Calculations on P≡Si3 in place of •Si≡Si3 near the (001) Si/HfSiO4 interface (depth 0.6 Å in the Si, lower (001) face against HfSiO4, interface 2) with HSE (remark: one site in one model; not checked against measurements) yield a passivation reaction energy (negative if exothermic) exchanging atoms with black P and Si (Fermi level at mid-gap of Si) of -1.43 eV.
With optB88-vdW//rev-vdW-DF2, we obtain for the surface reaction HCOOH_ads → HCOO_ads + H_ads on Mo(110) with 7.1 × 10¹⁴ cm⁻² of preadsorbed CO (1.12 nm² of surface per periodic cell) (remark: the same calculation in rev-vdW-DF2 missed its lab check on clean surfaces' barriers; the layer rearranges into a higher form than its reference, and a lower one may exist; any barrier to entering the layer is left out) a transition-state energy relative to the gas-phase reactant of -0.91 eV.
Calculations on a vacancy–P defect pair (V_C–P_Si) in 3C-SiC in F-43m (3C polytype, charge +2, spin 1/2, about C3v symmetry, nucleus: C with 4 Si at 1.84 to 1.91 Å, 4.87 Å from the atom with the most spin, mean of 3 alike) with HSE yield a ¹³C isotropic hyperfine parameter a_iso of 9.60 MHz, a dipolar part of the ¹³C hyperfine interaction, (A∥ − A_iso)/2 of 3.41 MHz, an integrated spin magnetization in the atom's Voronoi volume of 0.032 electrons, a spin-up minus spin-down s occupation in the atom's PAW sphere of 0.002 electrons and a l = 1 component of the spin population in the atom's PAW sphere of 0.017 electrons.
Calculations on the band of the Si-O stretch of O bonded to Hf and Si (mixed with the Hf-O stretch of O bonded to Hf and Si; one mode per cell) at the reacting site before the step O-HfCl3* + H2Se → O-HfCl2(SeH)* + HCl (earlier: HfCl4 binds at O-H and loses Cl as HCl) on α-cristobalite SiO2(101) with 4.9 single silanols per nm² (1.6 nm² cell) with HSE06-D3(BJ) (remark: such values missed their lab check in r2SCAN+rVV10) yield a harmonic wavenumber of 1039 cm-1.
With HSE06 on r2SCAN geometries, we obtain for an O atom (bonded to 1 In, 1 Ga and 2 Zn; 3.99 Å from the defect) at interstitial H (charge -1; as a hydroxyl; nearest metals Zn at 2.2 Å, Zn at 2.4 Å, In at 2.5 Å, Zn at 2.7 Å and In at 2.7 Å) in amorphous In-Ga-Zn oxide (In:Ga:Zn = 5:1:6) (remark: such values missed their lab check; a learned potential made the glass; it may ionize in a larger cell; metals trap two of the electrons, and in HSE06 such forms are almost never as stable as charge +1) an oxygen-17 quadrupolar coupling C_Q of -1.91 MHz.
Calculations on a C atom (bonded to H, 2 C and Hf; one of 8 alike) of intact adsorbed Hf(MeCp)2Me(OMe) on a-Al2O3 (7.2 OH/nm²) (surface coverage 0.45 nm⁻²) with HSE06 ΔSCF on r2SCAN+rVV10 geometries (remark: not checked against measurements; one small patch, and a learned potential made the glass; the surface is metastable, as it has a lower form; a bond of the surface opens) yield a core-level C 1s binding-energy shift (relative to C bonded to H, 2 C and Hf in gaseous Hf(MeCp)2Me(OMe), a mean over 8 such atoms) of -0.38 eV.
With RPBE//rev-vdW-DF2, we obtain for CH3CH2O adsorbed on Ir(111) precovered with 7.8 CO per nm² (1.03 nm² cell) (remark: the same calculation in rev-vdW-DF2 missed its lab check on clean surfaces) a formation energy relative to CH4(g), H2O(g) and H2(g) of 3.22 eV and an E_ads − E_ads(clean surface), positive if weaker of 0.58 eV.
Calculations on a vanadium dopant on a Ga site in zinc-blende GaP (net magnetization 2 μB (q = 0), 3 μB (q = -1)) with DD-r2SCAN yield an ε(0/1−) − E_v of 1.64 eV and an E_c − ε(0/1−) of 0.71 eV.
Calculations on a C atom (in C4H12N2Sn; bonded to 3 H and N; one of 4 alike) of the adsorbed product of the step O-H* + O-Sn(NMe2)3* → (O)2Sn(NMe2)2* + HNMe2 (earlier: Sn(NMe2)4 binds at O-H and loses NMe2 as HNMe2) on OH-terminated β-Ga2O3(010) with 5.8 terminal and 5.8 bridging hydroxyls per nm² (surface coverage 0.73 nm⁻²) with r2SCAN on r2SCAN+rVV10 geometries (remark: the product may have lower forms) yield a Bader atomic charge q(C) in the electronic ground state of 0.38 e, a Q_Bader of C (final state, incl. core-hole charge) of -0.75 e, a Bader electrons gained by the adsorbate upon core-hole creation (overestimates the charge transfer) of 0.12 and a peak-to-peak variation of the initial-state carbon 1s shift among like atoms of 0.53 eV.
Calculations on a Ti–C defect pair (Ti_Al–C_N) in wurtzite AlN (charge -1, spin 1/2, about Cs symmetry, nucleus: Al with 4 N at 1.87 to 1.90 Å, 3.03 Å from the atom with the most spin, mean of 2 alike) with PBEsol on HSE06 geometries (remark: the isotropic part lacks core polarization) yield an isotropic hyperfine parameter a for ²⁷Al of 21.1 MHz and a ²⁷Al dipolar hyperfine coupling b (A_∥ = a_iso + 2b) of 0.64 MHz.
Calculations on Ga_Si near the Si3N4/GaN heterointerface on the polar faces (Si3N4/GaN interface #1 (Ga-polar, (0001)), 4.0 Å on the amorphous Si3N4 side, bonded to 4 N) with TASK (remark: one site in one model; its rebonding leaves an atom further out short of a bond; involves a charge at which the stack's own anions bond to each other; the same calculation in HSE06 missed its lab check) yield an effective Hubbard correlation energy U of the defect at charge 0 of 0.21 eV.
With r²SCAN, we obtain for an O vacancy in amorphous Sn-Zn oxide (Sn:Zn = 2:1) (remark: a learned potential made the glass; probably too shallow; leaves out levels buried in the valence band; some of its traps are shallow in r2SCAN, and may ionise in a larger cell) a site-to-site spread (SD) of the occupied defect Kohn-Sham eigenvalue, charge state 0 of 0.35 eV.
With r2SCAN+rVV10, we obtain for a C atom (in C14H18Ru; bonded to 3 C and Ru) of reacted Ru(EtCp)2 (rearranged) on bare Ru(0001) slab (surface coverage 0.99 nm⁻²) (remark: other products may be lower) a minimum C–C bond length of 1.43 Å, a longest C-C bond distance of 1.50 Å, a bond distance R(C–Ru) of 2.21 Å and a height above the topmost non-hydrogen atom of the adsorbate-free surface of 4.4 Å.
With B3LYP-D4/C-PCM, we obtain for the third intermediate in the aqueous cleavage of the Ti-N bond of Ti(NH2)3-NHTi(NH2)3 (a cluster model of a nitrogen-rich nitride of Ti) by HO2⁻ (keeping its O-O bond) (3 further explicit waters, etchant at 1 mol/L, a path on which the metal first binds the new group; at this point: with the bond whole and a new group other than water on the metal) a Ti-N bond distance (bond to the leaving group) of 2.128 Å.
With RPBE//r2SCAN+rVV10, we obtain for the etch step (*N)SiF3 + HF(g) + NH3(g) → *NH + NH3(g) + SiF4(g) (HF breaking the last Si-N back bond, with NH3 as the proton's relay; once the site has reacted with 2 HF) on β-Si3N4(0001) slab capped with 6.0 OH/nm² and 6.0 NH/nm² (computational cell spanning 1.50 nm² in the surface plane) (remark: r2SCAN+rVV10 missed its lab check on barriers; a higher saddle may lie on the way; the surface is metastable, as it has a lower form) an E_a,rev (from adsorbed products) of 1.88 eV.
Calculations on a C atom (in C9H21O3Ti; bonded to H, O and 2 C; C-O 1.44 Å, C-C 1.51 to 1.52 Å; one of 2 alike) of the adsorbed product of the step Ti(OiPr)4 → Ti(OiPr)3* + OiPr* on bare wurtzite ZnO(10-10) surface (surface coverage 0.75 nm⁻²) with PBEsol ΔSCF on r2SCAN+rVV10 geometries (remark: its lab check passed, but had no case like this; the product may have lower forms) yield a C 1s BE (vs. E_vac of the adsorbate-free surface, one-point calibration to experiment) of 291.37 eV.
Calculations on a surface W atom (bonded to 10 W, and to B of the adsorbate; level with the adsorbate-free surface's top heavy atom) beside the adsorbed product of the step BCl3 → BCl2* + Cl* on bare W(110) slab (surface coverage 0.88 nm⁻²) with RPBE ΔSCF on r2SCAN+rVV10 geometries (remark: its lab check passed, but had no case like this; the product may have lower forms) yield a W 4f7/2 core-level binding energy relative to E_F (calibrated against one experimental peak) of 30.96 eV and a binding energy offset of the tungsten 4f7/2 photoemission peak from the substrate's own peak of -0.43 eV.
With r2SCAN+rVV10, we obtain for N/Rh(100) with 10.5 N atoms nm⁻² adsorbed on the originally clean surface (simulation cell with a 1.15 nm² cross-section parallel to the surface) (remark: a rebuilt layer, which a real surface needn't reach; its electronic state is in doubt; r2SCAN+rVV10's magnetism here may be an artefact) a mean Bader charge of added N bonded to 3 Rh of -0.71 e and a ⟨d(N–Rh)⟩ for added N bonded to 3 Rh of 1.884 Å.
Calculations on a W–Sn defect pair (W_Hf–Sn_Hf) in monoclinic HfO2 in P2_1/c (charge -1, spin 1/2, about C1 symmetry, nucleus: O with 3 Hf at 2.12 to 2.19 Å and 1 Sn at 2.33 Å, 5.57 Å from the atom with the most spin) with DD-PBE0 on HSE06 geometries (remark: this charge is never the stable one; may be spin-contaminated) yield an isotropic ¹⁷O hyperfine constant A_iso of 94.6 MHz, a ¹⁷O anisotropic hfi parameter (A∥ − a)/2 of 10.8 MHz, a nuclear quadrupole coupling constant of ¹⁷O of -0.76 MHz and an integrated spin magnetization in the atom's Voronoi volume of -0.086 electrons.
Calculations on CCHCH2CHCCH2CH2CO/Pt(111) with RPBE//rev-vdW-DF2 (remark: the same calculation in rev-vdW-DF2 missed its lab check) yield a formation energy relative to CH4(g), H2O(g) and H2(g) of 10.21 eV.
Calculations on the reaction Hf-O + HCl → Hf-Cl + H-O of one molecule with one Hf-O bond in amorphous Hf2Si2O5N2 (at one 2.04 Å bond picked for a low transition state, with the attacked Hf bonded to 2 N and 3 O, and the leaving O to 3 Hf at angles of 100° and 143° to the bond) with r2SCAN on r2SCAN+rVV10 geometries (remark: the same calculation in r2SCAN+rVV10 missed its lab check on reaction energies; a learned potential made the glass; the search is unsure in glasses with a metal; the molecule splits at another bond first; the attacked bond doesn't fully break) yield a ΔE_r with respect to the isolated gas molecule and the empty glass host (exothermic if < 0) of -0.78 eV.
Calculations on fluorine incorporated in place of oxygen in an amorphous oxide of In, Ga and Zn in the atomic ratio 1:4:1 (at the oxygen position bound to gallium at 1.85, 1.90 and 2.13 Å and to zinc at 2.20 Å before defect formation) with HSE (remark: a learned potential made the glass; not checked against measurements; one site in one model) yield a Fermi level, counted upwards from the conduction band minimum, at which the ion takes two electrons and parts into a neutral O vacancy and a distant ion (charge +1) of 0.46 eV.
Calculations on gaseous BaO (name: barium monoxide) with binary-encounter-Bethe (BEB) theory on Hartree-Fock orbitals with an ωB97M-V threshold (remark: this method missed its lab check; too low, as an outer core shell is left out) yield a σ_max (total electron-impact ionization) of 8.55 Å².
With DD-r2SCAN, we obtain for a Na–C defect pair (Na_i–C_Si) in c-Si (net magnetization 0 μB (q = +1), 1 μB (q = 0)) (remark: a lower electronic state was found; one charge is never the lowest (negative U); the pair isn't bound at some charges; one vibration describes it poorly; from an extrapolated curve; such barriers missed their lab check, and real ones can be far lower) a classical barrier to electron trapping by the defect in charge state +1, from configuration-coordinate curves of 0.21 eV.
Calculations on an O atom (of a hydroxyl; neighbours Zn at 1.93 Å (which has 4 O), In at 2.06 Å (5 O); H at 0.972 Å; 0.97 Å from the defect) at interstitial H (charge -1; as a hydroxyl; nearest metals In at 2.5 Å, Zn at 2.7 Å, Zn at 2.7 Å, In at 3.6 Å and Ga at 3.6 Å) in InGaZnO4 (amorphous, low density, 4.75 g/cm³) with HSE06 ΔSCF on r2SCAN geometries (remark: a learned potential made the glass; metals trap two of the electrons, and in HSE06 such forms are almost never as stable as charge +1; without the cell's charged background, about 0.2 eV higher per unit of positive charge) yield an O 1s binding energy relative to the average for oxygen in the defect-free film of 1.04 eV.
With BEEF-vdW + harmonic transition-state theory on rescaled rev-vdW-DF2 geometries and vibrations, we obtain for inward diffusion of F at the Nb(110) surface (1.6 F atoms/nm², from its most stable site up to 2.15 Å deep to that 2.15 to 4.3 Å deep) (remark: not checked against measurements; a lower minimum on the outer side makes the barrier from there higher; almost no barrier, so only a formal rate) a lg(k/s⁻¹) at 200 °C of 12.7, a lg(k/s⁻¹) at 300 °C of 12.7 and a lg(k/s⁻¹) at 400 °C of 12.7.
With r²SCAN, we obtain for a H–Ta defect pair (H_i–Ta_Hf) in ordered Hf0.5Zr0.5O2 in Pc (ordered alloy, ground-state structure in each charge state) (remark: not checked against measurements) a minimum eigenvalue of the elastic dipole tensor P(q = -2), electron chemical potential at the VBM (positive for a defect that expands the host) of -0.6 eV, a middle of the three eigenvalues of the elastic dipole P, charge state q = -2, Fermi level pinned at the VBM, P > 0 for expansion of 4.7 eV and a largest principal value of the elastic dipole tensor in charge state -2 with the Fermi level at the VBM (positive for lattice expansion) of 15.2 eV.
Calculations on a P dopant on a Mg site (P_Mg) in cubic ordered Mg0.125Zn0.875Se in F-43m (ordered alloy) with r²SCAN yield an unpaired electron number in the q = +3 state of 0.0, an unpaired electron number in the q = +2 state of 1, an unpaired electron number in the q = +1 state of 0.0, an unpaired electron number in the q = 0 state of 1, an unpaired electron number in the q = -1 state of 0.0 and a P site-projected magnetic moment inside the PAW augmentation sphere, defect charge +2 of 0.13 Bohr magnetons.
With r2SCAN on r2SCAN+rVV10 geometries, we obtain for an O atom (bonded to 3 Ti of the surface) of reacted acetylacetone (enol) (split into C5H7O (on Ti), O (on Ti) and H (on Ti)) on bare Ti(0001) slab (surface coverage 0.84 nm⁻²) (remark: other products may be lower) a Bader atomic charge q(O) in the electronic ground state of -1.25 e, a Q_Bader of O (final state, incl. core-hole charge) of -0.82 e and a Bader electrons gained by the adsorbate upon core-hole creation (overestimates the charge transfer) of 0.61.
With harmonic transition-state theory on r2SCAN+rVV10//rev-vdW-DF2, we obtain for Si2Cl6* → SiCl2SiCl3* + Cl* on I-precovered, Si-terminated Mo3Si(110) (5.2 I/nm²) (1.35 nm² of surface per periodic cell) (remark: the same calculation in rev-vdW-DF2 missed its lab check on clean surfaces' barriers; a lower path may have been missed; only an estimate, as no saddle converged; may be too fast, as any rise to the separated fragments isn't counted) a log10 of the forward rate constant in s⁻¹ at 200 °C of -0.6, a log10 of the forward rate constant in s⁻¹ at 300 °C of 1.6, a log10 of the forward rate constant in s⁻¹ at 400 °C of 3.1 and a log10(s_r) at 300 °C, with s_r the reactive sticking coefficient without blocking by the layer of -9.9.
With RPBE//rev-vdW-DF2, we obtain for the reaction Al(iPr-amd)Cl2* → AlCl2* + iPr-amd* on Al/Cu-terminated η2-CuAl(001) (axes b < c < a) (iPr-amd: N,N'-diisopropylacetamidinate) a transition-state energy relative to the gas-phase reactant of 0.57 eV.
With rev-vdW-DF2, we obtain for the transition state for H diffusion into Si/Ti-terminated TiSi(210) (axes b < c < a, the most weakly bound atom of an adsorbed layer of 10.3 H atoms/nm² (10 per cell), with the others left on the surface, between its most stable site up to 2.15 Å deep and that 2.15 to 4.3 Å deep) (remark: the saddle leads to a state with another adatom moved) a signed vertical distance of H above the clean slab's top atoms of -2.81 Å, a r(H–nearest Si) of 1.72 Å, a r(H–nearest Ti) of 1.72 Å, a r(H···H) to the closest other H in the layer of 3.66 Å and a q_Bader(H) of -0.66 e.